Calculated properties

Within r²SCAN+rVV10, the reaction Si-O + H2S → Si-SH + H-O of one molecule with one Si-O bond in carbon-doped oxide (SiCOH) with two CH3 for every three Si (amorphous Si27C18O45H54 model) (at one 1.64 Å bond picked for a low product, with the attacked Si bonded to 3 O and 1 C, and the leaving O to 2 Si at an angle of 134° to the bond, with the molecule beside it, before it reacts) (remark: the glass is a bond-switching model) is found to have an interatomic distance from the attacked Si center to the leaving-group O of 1.63 Å, a r(Si_attacked–S_molecule) of 4.23 Å, a distance of the transferred hydrogen atom from the molecule's sulfur atom of 1.34 Å and a separation between the departing oxygen and the hydrogen being transferred of 2.60 Å.

The reaction Si-O + H2O → Si-OH + H-O of one molecule with one Si-O bond in borophosphosilicate glass with three B and two P to 14 Si (modelled as Si28B6P4O75) (at one 1.64 Å bond picked as typical, with the attacked Si bonded to 4 O, and the leaving O to 2 Si at an angle of 128° to the bond, with the molecule beside it, before it reacts) was studied in r²SCAN+rVV10 (remark: the glass is a bond-switching model), where its interatomic distance from the attacked Si center to the leaving-group O equals 1.65 Å, its r(Si_attacked–O_molecule) equals 3.86 Å, its distance of the transferred hydrogen atom from the molecule's oxygen atom equals 0.97 Å and its separation between the departing oxygen and the hydrogen being transferred equals 2.18 Å.

The reaction Si-O + H2 → Si-H + H-O of one molecule with one Si-O bond in fluorinated silica glass (SiOF) at 7 at.% F (simulated as Si36F8O68) (at one 1.63 Å bond picked for a low product, with the attacked Si bonded to 4 O, and the leaving O to 2 Si at an angle of 123° to the bond, in the product) was studied in r²SCAN+rVV10 (remark: the glass is a bond-switching model), where its interatomic distance from the attacked Si center to the leaving-group O equals 3.17 Å, its distance of the molecule's attacking hydrogen atom from the attacked silicon atom equals 1.46 Å, its internuclear distance r between the attacking and transferred H atoms of the molecule equals 3.05 Å and its separation between the departing oxygen and the hydrogen being transferred equals 0.97 Å.

The reaction Si-O + HF → Si-F + H-O of one molecule with one Si-O bond in low-density amorphous SiO2 network (one 1.62 Å bond taken as typical, in a 125° Si–O–Si linkage with 4 O on the attacked Si and 2 Si on the leaving-group O, once the product has formed) was studied in r²SCAN+rVV10 (remark: the glass is a bond-switching model; the attacked bond doesn't fully break), where its interatomic distance from the attacked Si center to the leaving-group O equals 1.83 Å, its r(Si_attacked–F_molecule) equals 1.67 Å, its distance of the transferred hydrogen atom from the molecule's fluorine atom equals 2.46 Å and its separation between the departing oxygen and the hydrogen being transferred equals 1.01 Å.

The reaction Si-O + HF → Si-F + H-O of one molecule with one Si-O bond in SiOₓ (amorphous, x = 1.75, cell formula Si40O70) (at one 1.63 Å bond picked for a low product, with the attacked Si bonded to 4 O, and the leaving O to 2 Si at an angle of 139° to the bond, with the molecule beside it, before it reacts) was studied in r²SCAN+rVV10 (remark: the glass is a bond-switching model), where its interatomic distance from the attacked Si center to the leaving-group O equals 1.63 Å, its r(Si_attacked–F_molecule) equals 4.39 Å, its distance of the transferred hydrogen atom from the molecule's fluorine atom equals 0.95 Å and its separation between the departing oxygen and the hydrogen being transferred equals 4.07 Å.

The reaction Si-OH + H2O → Si-OH + H2O of one molecule with one Si-OH bond in a-SiO2 with OH:Si = 1:6 (Si36O75H6 cell) (at one 1.6 Å bond picked as typical, with the attacked Si bonded to 4 O, and the leaving O to 1 H and 1 Si at an angle of 126° to the bond, with the molecule beside it, before it reacts) was studied in r²SCAN+rVV10 (remark: the glass is a bond-switching model; other bonds change too), where its interatomic distance from the attacked Si center to the leaving-group O equals 1.63 Å, its r(Si_attacked–O_molecule) equals 3.39 Å, its distance of the transferred hydrogen atom from the molecule's oxygen atom equals 0.97 Å and its separation between the departing oxygen and the hydrogen being transferred equals 2.95 Å.

Within r²SCAN+rVV10, the reaction Si-O + HF → Si-F + H-O of one molecule with one Si-O bond in amorphous organosilicate dielectric (SiCOH) with a CH2 bridge fraction of 0.25 (model composition Si32C16O48H32) (one 1.62 Å bond taken as typical, in a 144° Si–O–Si linkage with 4 O on the attacked Si and 2 Si on the leaving-group O, reactant state with the molecule nearby) (remark: the glass is a bond-switching model) is found to have an interatomic distance from the attacked Si center to the leaving-group O of 1.65 Å, a r(Si_attacked–F_molecule) of 3.57 Å, a distance of the transferred hydrogen atom from the molecule's fluorine atom of 0.95 Å and a separation between the departing oxygen and the hydrogen being transferred of 1.68 Å.

The reaction Si-O + NH3 → Si-NH2 + H-O of one molecule with one Si-O bond in organosilicate glass (SiCOH) with one methyl group to three Si (modelled as Si30C10O55H30) (at one 1.63 Å bond picked for a low product, with the attacked Si bonded to 3 O and 1 C, and the leaving O to 2 Si at an angle of 151° to the bond, in the product) was studied in r²SCAN+rVV10 (remark: the glass is a bond-switching model), where its interatomic distance from the attacked Si center to the leaving-group O equals 3.94 Å, its r(Si_attacked–N_molecule) equals 1.73 Å, its distance of the transferred hydrogen atom from the molecule's nitrogen atom equals 1.76 Å and its separation between the departing oxygen and the hydrogen being transferred equals 1.00 Å.

The reaction Si-O + HF → Si-F + H-O of one molecule with one Si-O bond in amorphous MgSiO3 (at one 1.59 Å bond picked for a low transition state, with the attacked Si bonded to 4 O, and the leaving O to 1 Si and 2 Mg at angles of 90° and 135° to the bond, with the molecule beside it, before it reacts) was studied in r²SCAN+rVV10 (remark: a learned potential made the glass; other bonds change too), where its interatomic distance from the attacked Si center to the leaving-group O equals 1.63 Å, its r(Si_attacked–F_molecule) equals 3.19 Å, its distance of the transferred hydrogen atom from the molecule's fluorine atom equals 1.08 Å and its separation between the departing oxygen and the hydrogen being transferred equals 1.36 Å.

Within r²SCAN+rVV10, the reaction Si-O + H2O → Si-OH + H-O of one molecule with one Si-O bond in amorphous Zn2SiO4 (at one 1.66 Å bond picked as typical, with the attacked Si bonded to 4 O, and the leaving O to 2 Si and 1 Zn at angles of 120° and 121° to the bond, with the molecule beside it, before it reacts) (remark: a learned potential made the glass; other bonds change too) is found to have an interatomic distance from the attacked Si center to the leaving-group O of 1.65 Å, a r(Si_attacked–O_molecule) of 3.73 Å, a distance of the transferred hydrogen atom from the molecule's oxygen atom of 0.98 Å and a separation between the departing oxygen and the hydrogen being transferred of 2.82 Å.

Within r²SCAN+rVV10, the reaction Si-O + NH3 → Si-NH2 + H-O of one molecule with one Si-O bond in amorphous SiOC (9 at.% C, no H, modeled as Si42C10O64) (unreacted molecule beside one Si–O bond (1.67 Å, chosen for a low saddle-point energy), Si under attack 4-fold coordinated by O, leaving O 2-fold by Si at 158° to the bond) (remark: the glass is a bond-switching model; other bonds change too) is found to have an interatomic distance from the attacked Si center to the leaving-group O of 1.67 Å, a r(Si_attacked–N_molecule) of 5.33 Å, a distance of the transferred hydrogen atom from the molecule's nitrogen atom of 1.02 Å and a separation between the departing oxygen and the hydrogen being transferred of 5.18 Å.

The reaction Si-O + HF → Si-F + H-O of one molecule with one Si-O bond in amorphous Hf2Si2O5N2 network (at one 1.6 Å bond picked for a low transition state, with the attacked Si bonded to 3 O and 1 N, and the leaving O to 1 Si and 1 Hf at an angle of 137° to the bond, in the product) was studied in r²SCAN+rVV10 (remark: a learned potential made the glass; other bonds change too; the attacked bond doesn't fully break), where its interatomic distance from the attacked Si center to the leaving-group O equals 1.75 Å, its r(Si_attacked–F_molecule) equals 1.78 Å, its distance of the transferred hydrogen atom from the molecule's fluorine atom equals 3.19 Å and its separation between the departing oxygen and the hydrogen being transferred equals 0.98 Å.

The reaction Si-O + HF → Si-F + H-O of one molecule with one Si-O bond in amorphous Si4O5N2 network (reaction product for one scissile bond of 1.64 Å, chosen for a low-energy TS, Si under attack linked to 3 O and 1 N, leaving-group O linked to 2 Si at 94° to that bond) was studied in r²SCAN+rVV10 (remark: a learned potential made the glass), where its interatomic distance from the attacked Si center to the leaving-group O equals 2.70 Å, its r(Si_attacked–F_molecule) equals 1.60 Å, its distance of the transferred hydrogen atom from the molecule's fluorine atom equals 2.56 Å and its separation between the departing oxygen and the hydrogen being transferred equals 0.97 Å.

The reaction Si-O + NH3 → Si-NH2 + H-O of one molecule with one Si-O bond in amorphous SiOCN with 11 at.% H (Si40O40N18C10H14 model) (at one 1.65 Å bond picked for a low transition state and for a low product, with the attacked Si bonded to 2 O and 2 N, and the leaving O to 2 Si at an angle of 134° to the bond, in the product) was studied in r²SCAN+rVV10 (remark: the glass is a bond-switching model), where its interatomic distance from the attacked Si center to the leaving-group O equals 3.04 Å, its r(Si_attacked–N_molecule) equals 1.69 Å, its distance of the transferred hydrogen atom from the molecule's nitrogen atom equals 3.99 Å and its separation between the departing oxygen and the hydrogen being transferred equals 0.97 Å.

Within r²SCAN+rVV10, the reaction Si-O + H2O → Si-OH + H-O of one molecule with one Si-O bond in phosphosilicate glass (PSG) with P:Si = 1:8 (Si32P4O74 model) (unreacted molecule beside one Si–O bond (1.63 Å, chosen for a low saddle-point energy), Si under attack 4-fold coordinated by O, leaving O 2-fold by Si at 126° to the bond) (remark: the glass is a bond-switching model) is found to have an interatomic distance from the attacked Si center to the leaving-group O of 1.64 Å, a r(Si_attacked–O_molecule) of 4.91 Å, a distance of the transferred hydrogen atom from the molecule's oxygen atom of 0.97 Å and a separation between the departing oxygen and the hydrogen being transferred of 5.25 Å.

The reaction Si-O + HF → Si-F + H-O of one molecule with one Si-O bond in SiOₓ (amorphous, x = 1.5, cell formula Si44O66) (at one 1.63 Å bond picked as typical, with the attacked Si bonded to 3 O and 1 Si, and the leaving O to 2 Si at an angle of 146° to the bond, with the molecule beside it, before it reacts) was studied in r²SCAN+rVV10 (remark: the glass is a bond-switching model), where its interatomic distance from the attacked Si center to the leaving-group O equals 1.66 Å, its r(Si_attacked–F_molecule) equals 3.70 Å, its distance of the transferred hydrogen atom from the molecule's fluorine atom equals 0.95 Å and its separation between the departing oxygen and the hydrogen being transferred equals 1.72 Å.